Calculated properties

amorphous In-Ga-Zn oxide (In:Ga:Zn = 2:1:3), O atom (bonded to 1 In, 1 Ga and 1 Zn; 2.88 Å from the defect) at interstitial H (charge -1; as H on metal; nearest metals Ga at 1.6 Å, In at 1.9 Å, Zn at 2.7 Å, Zn at 3.0 Å and Ga at 3.2 Å); r2SCAN (remark: such values missed their lab check; a learned potential made the glass; usually not the lowest form at this charge); quadrupole coupling C_Q of ¹⁷O -4.16 MHz; field-gradient asymmetry η 0.49
tetragonal (P42/nmc) HfO2 with Ba on 6.25% of the cation sites and Ta on 12.5% of the cation sites, stress-free, one quasi-random Hf26Ta4Ba2O64 cell; r2SCAN (remark: the same calculation in r2SCAN+rVV10 missed its lab check; the tetragonal cell is distorted, and is tetragonal only on average); energy relative to the polar Pca21 phase 15.9 meV per formula unit
all-amorphous HfO2-on-In2O3 stack, In atom (bonded to 5 O at 2.08 to 2.18 Å; 2.5 Å from the defect's centre; 1.3 Å into the amorphous In2O3 from the interface) at an O vacancy with 2 N in place of 2 O beside it (charge +6; 1.3 Å into the amorphous In2O3 from the interface) in a stack; r2SCAN ΔSCF on HSE06 geometries (remark: atoms' shifts narrowly missed their lab check; one small model of the interface; includes a wider rearrangement of the stack; an unsure alignment; atoms move off their sites); core-level In 3d binding-energy shift (relative to the same atom without the defect) 0.55 eV
amorphous SiO2 with 4.1 OH per nm², band of the rock of CH2 bonded to C and N (mixed with the rock of CH2 bonded to two C; bend of OH bonded to Si; the higher in wavenumber of 2 such; one mode per cell) at the reacting site after the step O-H* + SiMe3(NC4H8) → O-SiMe2(NC4H8)* + CH4, 1.5 nm² cell; rev-vdW-DF2 (remark: such values missed their lab check in r2SCAN+rVV10; one small patch, and a learned potential made the glass; the product may have lower forms); harmonic wavenumber 1143 cm-1
amorphous In-Zn oxide (In:Zn = 1:2), Zn atom (bonded to 4 O; 2.91 Å from the defect) at an O vacancy with one H 3.9 Å away (charge -1; as H on metal; the missing O was bonded to 1 In and 3 Zn; the metals nearest to the vacant site are In at 1.7 Å, Zn at 1.8 Å, In at 2.4 Å, In at 2.5 Å and Zn at 3.2 Å); r2SCAN (remark: not checked against measurements; a learned potential made the glass; it may ionize in a larger cell; metals trap two of the electrons, and in HSE06 such forms are almost never as stable as charge +1; includes a lasting rearrangement of the glass; without the cell's charged background, about 0.2 eV higher per unit of positive charge; with the core hole its sign may differ); initial-state Zn 1s binding-energy shift (relative to its element's mean in the defect-free film) 0.01 eV; initial-state Zn 1s binding-energy shift (relative to the same atom without the defect) -0.04 eV
rupture of the silicon–silicon bond in a Si(SiH3)(OH)2-SiH3 cluster representing silicon by HF together with H3O⁺ in aqueous medium, with 3 extra water molecules treated explicitly, 1 mol L⁻¹ preassembled etchant, via an associative pathway; ωB97M-V/SMD//B3LYP-D4 (remark: this method missed its lab check); Gibbs energy of the reactant complex relative to the separated reactants (25 °C) 20.4 kJ/mol
silicon, (Sb_Si–Se_Si) defect complex, energetically preferred configuration in each charge state; r2SCAN (remark: the pair may not be bound); lowest principal value of the elastic dipole (positive if it expands the crystal) (charge +2, Fermi level at the valence band top) 8.9 eV; middle principal value of the elastic dipole (positive if it expands the crystal) (charge +2, Fermi level at the valence band top) 8.9 eV; highest principal value of the elastic dipole (positive if it expands the crystal) (charge +2, Fermi level at the valence band top) 15.8 eV
hydroxylated monoclinic ZrO2(-111) surface (4.5 bridging OH/nm²), C atom (in C12H10Co2O6; bonded to O, C and 2 Co) of reacted dicobalt hexacarbonyl tert-butylacetylene (rearranged), at a coverage of 0.75/nm²; PBEsol ΔSCF on r2SCAN+rVV10 geometries (remark: its lab check passed, but had no case like this; other products may be lower); core-level C 1s binding energy (from the vacuum level of the adsorbate-free surface, calibrated to one measured line) 291.27 eV
indium gallium oxide (amorphous, 1 In per 1 Ga), Ga atom (bonded to 4 O; to 5 O without the defect; 2.55 Å from the defect) at an O vacancy (charge 0; the missing O was bonded to 1 In and 2 Ga; nearest metals Ga at 1.5 Å, In at 1.6 Å, Ga at 2.6 Å, Ga at 3.3 Å and In at 3.4 Å); HSE06 on r2SCAN geometries (remark: such values missed their lab check; a learned potential made the glass); quadrupole coupling C_Q of ⁷¹Ga 30.0 MHz
the third intermediate in the aqueous cleavage of the Si-O bond of Si(OH)2F-OSiH3 (a cluster model of SiO2) by OH⁻, 6 further explicit waters, etchant at 1 mol/L, associative path; at this point: adduct; B3LYP-D4/C-PCM; Si-O distance (bond to the leaving group) 1.775 Å
cubic osmium monosilicide in Pm-3m, No. 221, isolated [100] wire in vacuum, 0.94 nm in diameter,, wire stoichiometry Os8Si8, 16 atoms in the 1D unit cell; r2SCAN (remark: magnetic here, unlike the bulk, perhaps spuriously); mean change in bond length on relaxing from the ideal cut -1.4 %; largest distance between nuclei across the wire 8.4 Å
hydroxylated m-HfO2(-111) with 2.3 terminal OH, 2.3 bridging OH and 2.3 H2O per nm², C atom (in C6H18N3Zr; bonded to 3 H and N; one of 6 alike) of the adsorbed product of the step O-H* + Zr(NMe2)4 → O-Zr(NMe2)3* + HNMe2, at a coverage of 0.76/nm²; HSE06 ΔSCF on r2SCAN+rVV10 geometries (remark: not checked against measurements; the product may have lower forms); core-level C 1s binding-energy shift (relative to C bonded to 3 H and N in gaseous Zr(NMe2)4, a mean over 8 such atoms) -0.43 eV
diamond (carbon), (Al_C–V_C) defect complex, spin magnetic moments of 0 and 1 μB in charge states +1 and 0, respectively; HSE06 (remark: such energies were too low in their lab check); vertical emission energy if radiative (electron capture at charge +1) 4.48 eV; vertical photoionization energy (electron release from charge 0) 4.76 eV; vertical emission energy if radiative (hole capture at charge 0) 0.53 eV; vertical photoionization energy (hole release from charge +1) 0.81 eV
β-Si3N4(0001) with 6.0 OH and 6.0 NH per nm², etch step (*N)2(*NH)Si(OH) + HF(g) + HF(g) → (*N)(*NH)SiF(OH) + *NH + HF(g) (HF breaking the Si-N back bond (to *N), with a second HF as the proton's relay), 1.50 nm² cell; transition-state theory on r2SCAN+rVV10 (remark: this method missed its lab check on barriers; a higher saddle may lie on the way; the saddle may be that of another motion; the surface is metastable, as it has a lower form); log10 of the rate constant of crossing the barrier in s⁻¹ (from the adsorbed state, 25 °C) -10.5; log10 of the rate constant of crossing the barrier in s⁻¹ (from the adsorbed state, 250 °C) -0.7; log10 of the rate constant of crossing the barrier in s⁻¹ (from the adsorbed state, 600 °C) 4.5
outward diffusion of F at the Si/Ti-terminated Ti5Si3(0001) surface, the most weakly bound atom of an adsorbed layer of 4.2 F atoms/nm² (2 per cell), with the others left on the surface, from its most stable site 2.15 to 4.3 Å deep to that up to 2.15 Å deep; RPBE on rescaled rev-vdW-DF2 geometries (remark: not checked against measurements); overall barrier (without zero-point energy) 2.02 eV
bare Rh(111), ordered monolayer of the alcohol C10H5F17O (R-OH → RO* + ½ H2, R = 1H,1H,2H,2H-perfluorodecyl), 2.3 molecules per nm², 1 per cell; rev-vdW-DF2 (remark: this kind of calculation missed its lab check; such changes were mostly too negative); change in work function on coating -0.07 eV
GaAs (001) (clean, c(4x4) beta reconstruction), reaction AsH2C(CH3)3(g) → AsHC(CH3)3* + H* (dissociative adsorption) at the two atoms of one dimer (bare As and bare As), dimer located midway along its block, lateral cell area 1.28 nm²; r2SCAN+rVV10 (remark: other bonds change too); zero-point correction to the reaction energy (from the separated reactants to the product) -0.02 eV
indium gallium oxide (amorphous, 2 In per 1 Ga), O atom (neighbours In at 2.08 Å (which has 6 O), In at 2.12 Å (6 O), In at 2.19 Å (6 O)), defect-free, melt-quenched sample 8, broadened by 1 eV, energy scale aligned to the experimental peak of ZnO; r2SCAN with half a core hole (remark: not checked against measurements; a learned potential made the glass); peak cross-section of the O K-edge absorption (1st of 3 peaks) 1.15 Mb; peak cross-section of the O K-edge absorption (2nd of 3 peaks) 0.97 Mb; peak cross-section of the O K-edge absorption (3rd of 3 peaks) 0.46 Mb
wurtzite AlN in P63mc, Sc on Al's site next to Si on Al's site, charge +1, C1 symmetry, atom: the defect's Si, with 4 N as neighbours; r2SCAN; on-site force constant (stiffest axis, with all other atoms held) 33.8 eV/Å²; on-site force constant (middle axis, with all other atoms held) 31.6 eV/Å²; on-site force constant (softest axis, with all other atoms held) 29.1 eV/Å²
inward migration of N at the ScSi(010) surface with Sc termination, c < a < b, 10.3 N nm⁻² adsorbed layer with 6 atoms per cell, most weakly bound atom from its lowest-energy site on the surface to its lowest-energy site at depth 0 to 2.15 Å, other atoms of the layer left on the surface; BEEF-vdW on rescaled rev-vdW-DF2 geometries (remark: not checked against measurements); overall barrier (without zero-point energy) 1.62 eV
reaction Cu(hfac)(vtms)* → Cu(hfac)* + vtms* on Al-terminated θ-CuAl2(001) precovered with 1.6 hfac per nm², 1.83 nm² cell, hfac: hexafluoroacetylacetonate, vtms: vinyltrimethylsilane, SiC5H12; RPBE//rev-vdW-DF2 (remark: the surface itself rearranges; the layer rearranges into a higher form than its reference, and a lower one may exist; it binds differently on the clean surface; the clean surface's value is doubtful; further bonds break past the saddle); energy of the transition state less that on the clean surface, both relative to the gas 1.43 eV
cubic boron arsenide in F-43m, No. 216, (C_As–H_i) defect complex, charge 0, C3v symmetry, local vibrational mode: the 6th highest of 9, mostly of atoms other than the defect's H and C, in a phonon gap; r2SCAN (remark: its lab check passed, but had no case like this); harmonic wavenumber 555 cm-1
N on O's site near the interface of SiO2 on Si3N4, 5.2 Å into the amorphous SiO2 from interface 2, at a site bonded to 2 Si; HISS (remark: one site in one model; shallow levels aren't counted); stable charge with the Fermi level at the VBM of amorphous Si3N4 0.00 e; stable charge with the Fermi level at the CBM of amorphous Si3N4 -1 e
Si-Si bond rupture of SiF-Si under attack by HF2⁻ (with NH4⁺) in aqueous solution, at a corner of a ten-atom cage of silicon with H caps, as on a (111) face (cluster model), with 3 extra water molecules treated explicitly, 1 mol L⁻¹ preassembled etchant, via an associative pathway; ωB97M-V/SMD//B3LYP-D4 (remark: this method missed its lab check; the change with temperature is unreliable); Gibbs energy barrier at 80 °C (largest rise from the reactants or any minimum reached first) 95.6 kJ/mol; log10 of the Eyring rate per bond in s⁻¹ (80 °C, 1 mol/L of preassociated etchant) -1.3